Simulation summary

Calculations on a (001) slab of RhSb (space group Pnma) (thickness t = 15.8 Å) with r2SCAN yield a mean distance to the closest neighbouring atom of 2.596 Å, an extent of the slab's atomic coordinates along the surface normal of 15.00 Å and a shortest interatomic distance d_min of 2.554 Å.
Calculations on Pd2NiAu (space group R-3m) with PBEsol yield a mean atomic volume of 14.3 Å³/atom.
Calculations on a (010) slab of CaMg5Se6 (space group C2/m) (thickness t = 5.9 Å) with HSE06 yield an electron affinity (EA) of 4.40 eV.
Calculations on MnNi5AlGa (space group Fmm2) with r2SCAN (remark: doubtful: it includes the strain energy of another functional's geometry) yield a mixing energy relative to MnNi5Ga2 and MnNi5Al2 in the I4/mmm structure of -2.787 meV per atom.
Calculations on Au4Al3 (space group I4/mmm) with r2SCAN+SOC yield a density of electronic states g(E) within roughly 0.4 eV on either side of the Fermi level of 0.176 states/eV per atom.
With HSE06, we obtain for MnFe3Co10 (space group Pm) (remark: doubtful: it includes the strain energy of another functional's geometry) a formation enthalpy of 0.05 eV atom⁻¹.
Calculations on As at the Fe position in tetragonal iron hemiboride (on 1 of 16 sublattice sites) with r2SCAN yield a density of electronic states g(E) within roughly 0.4 eV on either side of the Fermi level of 0.506 states/eV per atom, a spin polarisation near the Fermi level of -42.06 %, a total spin moment per cell of 33.41 μB and a maximum site-projected spin moment of 2.566 μB.
Calculations on a (010) slab of gadolinium disilicate (space group P21/c) (thickness t = 11.0 Å) with HISS yield a magnetic moment of 1.27 Bohr magnetons per atom.